{"compound": "rhombohedral NaCu3O2", "space_group": "R-3m", "method": "PBEsol", "formation energy [eV per atom]": -0.6}
{"compound": "hexagonal AuAgSn2In2", "space_group": "P-6m2", "method": "PBE", "formation energy [eV per atom]": 0.0}
{"compound": "monoclinic ZrSi3O8", "space_group": "Cm", "method": "PBEsol", "formation energy [eV per atom]": -2.7}
{"compound": "CdHg4Se5", "space_group": "I-4m2", "method": "PET-OMat-S (machine-learned potential)", "formation energy [eV per atom]": -0.3}
{"compound": "monoclinic ordered Ga0.5Al0.5As", "space_group": "Cm", "method": "r²SCAN+D3(BJ)", "formation energy [eV per atom]": -0.5}
{"compound": "hexagonal TiReTe4", "space_group": "P-6m2", "method": "vdW-DF-cx", "remark": "doubtful: it includes the strain energy of another functional's geometry", "formation energy [eV per atom]": -0.2}
{"compound": "rhombohedral ordered Sc0.75In0.25N", "space_group": "R-3m", "method": "PBEsol", "formation energy [eV per atom]": -1.5}
{"compound": "rhombohedral SbGaSe2Te", "space_group": "R3m", "method": "PBE+D3(BJ)", "formation energy [eV per atom]": -0.3}
{"compound": "tetragonal KBiZr2Se6", "space_group": "P4/mmm", "method": "PBE", "formation energy [eV per atom]": -0.8}
{"compound": "monoclinic SnGeSeTe", "space_group": "Pm", "method": "r²SCAN+rVV10", "formation energy [eV per atom]": -0.2}
{"compound": "monoclinic GaIn2Sb3", "space_group": "Cc", "method": "PBEsol+D3(BJ)", "remark": "doubtful: it includes the strain energy of another functional's geometry", "formation energy [eV per atom]": 0.0}
{"compound": "trigonal CoInNi", "space_group": "P3m1", "method": "MACE-MPA-0 (machine-learned potential)", "formation energy [eV per atom]": 0.4}
{"compound": "rhombohedral Ga4Al3N7", "space_group": "R3m", "method": "LDA", "remark": "doubtful: it includes the strain energy of another functional's geometry", "formation energy [eV per atom]": -1.4}
{"compound": "BaPd2Bi2", "space_group": "P4/mmm", "method": "LAK", "remark": "doubtful: it includes the strain energy of another functional's geometry", "formation energy [eV per atom]": -0.4}
{"compound": "hexagonal MoPtS4", "space_group": "P-6m2", "method": "LDA", "formation energy [eV per atom]": -0.5}
{"compound": "tetragonal TaVCN", "space_group": "P4/mmm", "method": "LDA", "formation energy [eV per atom]": -1.0}
{"compound": "InBi", "space_group": "R-3m", "method": "r²SCAN", "formation energy [eV per atom]": 0.1}
{"compound": "cubic FeCoNi2", "space_group": "F-43m", "method": "SevenNet-0 (machine-learned potential)", "formation energy [eV per atom]": 0.0}
{"compound": "MgCd2ZnO4", "space_group": "P3m1", "method": "PBEsol", "formation energy [eV per atom]": -1.5}
{"compound": "orthorhombic BaSnZr2O6", "space_group": "Cmcm", "method": "r²SCAN", "formation energy [eV per atom]": -3.1}
{"compound": "cubic double perovskite Sr2MnWO6", "space_group": "Fm-3m", "method": "AM05", "remark": "doubtful: it includes the strain energy of another functional's geometry", "formation energy [eV per atom]": -2.5}
{"compound": "rhombohedral NaMoO3", "space_group": "R-3c", "system": "initial symmetry R-3c", "method": "PBEsol", "formation energy [eV per atom]": -2.1}
{"compound": "rhombohedral Ru2PtNi2Si10", "space_group": "R3m", "method": "SCAN", "remark": "doubtful: it includes the strain energy of another functional's geometry", "formation energy [eV per atom]": -0.4}
{"compound": "Ga3AlP2Sb2", "space_group": "Amm2", "method": "revPBE", "formation energy [eV per atom]": -0.3}
{"compound": "triclinic MnCu2V2O8", "space_group": "P-1", "method": "PBE+U", "formation energy [eV per atom]": -1.8}
{"compound": "monoclinic GeCO4", "space_group": "Cc", "method": "PBEsol", "formation energy [eV per atom]": -1.3}
{"compound": "vacancy-ordered double perovskite cesium tin(IV) bromide", "space_group": "Fm-3m", "method": "PET-OMat-S (machine-learned potential)", "formation energy [eV per atom]": -1.4}
{"compound": "cubic MgCu3O4", "space_group": "P-43m", "method": "PBEsol", "remark": "doubtful: it includes the strain energy of another functional's geometry", "formation energy [eV per atom]": -1.0}
{"compound": "Zr3P2S3", "space_group": "P-62m", "method": "PET-OMat-S (machine-learned potential)", "formation energy [eV per atom]": -1.2}
{"compound": "La2YLuO6", "space_group": "Pm", "method": "MACE-MPA-0 (machine-learned potential)", "formation energy [eV per atom]": -3.6}
{"compound": "orthorhombic Mn2SiB", "space_group": "Pmn21", "method": "PBEsol", "formation energy [eV per atom]": -0.3}
{"compound": "orthorhombic AuGaAlSb3", "space_group": "Imm2", "method": "PBEsol", "formation energy [eV per atom]": 0.0}